Formula; Symmetry; Theory; Result
intermetallic LiMg2Rh; No. 225; r2SCAN meta-GGA; "reflectance at 450 nm 54 %; reflectance at 550 nm 67 %; reflectance at 633 nm 70 %; reflectance at 650 nm 70 %"
CdZnSe2 (cadmium zinc selenide); No. 122; r2SCAN+rVV10 shifted to the HSE06 gap; "calculated absorption onset relative to the band gap 0.04 eV; direct absorption edge (α = 10 μm⁻¹) 3.24 eV; linear absorption coefficient (direct transitions, 589 nm) 3.0 per μm; photovoltaic efficiency limit of a 0.5 μm film from direct optical transitions 23.2 %"
C16H28MnN10O10; P-1; r2SCAN+rVV10; mean atomic volume 9.0 Å³ per atom
intermetallic RhPdCuGa; No. 216; r2SCAN meta-GGA; "L* value 79; colour parameter a* -1; colour coordinate b* 2; C*_ab 2"